First-principles data

| Formula | Symmetry | Theory | Remark | Result |
|---|---|---|---|---|
| W2Mo2SeSTe6 | Cm | SCAN | doubtful: it includes the strain energy of another functional's geometry | energy of mixing from WMoSTe3 and WMoSeTe3 in the Imm2 structure 0.231 meV/atom |
| Y₂Sc₂InGa₂N₇ | Imm2 | DFT (PBEsol) | - | formation energy -1.1 eV/atom |